compound; case; functional; result
P at a subsurface interstitial site of Pd(100); 1.6 P atoms/nm², most stable site 2.15 to 4.3 Å deep; rev-vdW-DF2; "height of the phosphorus atom over the uppermost atoms of the pristine surface -3.65 Å; P–Pd NN distance 2.18 Å; Bader net atomic charge Q(P) 0.65 e"
P in place of one Si atom 0.4 Å below the Sc-terminated ScSi(010) surface; axes c < a < b; rev-vdW-DF2; "height of the phosphorus atom over the uppermost atoms of the pristine surface -0.26 Å; off-centre displacement of the phosphorus atom 0.14 Å; P–Si NN distance 2.65 Å; P–Sc NN distance 2.66 Å; Bader net atomic charge Q(P) -1.52 e; maximum relaxation distance of any host atom 0.08 Å"